{"compound": "monoclinic Ta2NiSe7", "space_group": "C2/m", "system": "structure optimized with r2SCAN, axes chosen so that c > a > b", "method": "HSE06 + Boltzmann transport with a constant mean free path", "remark": "the same calculation in r2SCAN missed its lab check; without dispersion, so weakly bound layers or chains may lie too far apart; its Fermi surface is small, so slight doping could change this greatly; so anisotropic that a polycrystal's value can lie far from the mean", "apparent carrier density from the size of the mean Hall coefficient at 295 K [×10²² cm⁻³]": 0.0631, "Hall mobility at 295 K per nm of mean free path [cm²/(V s)]": 4.61}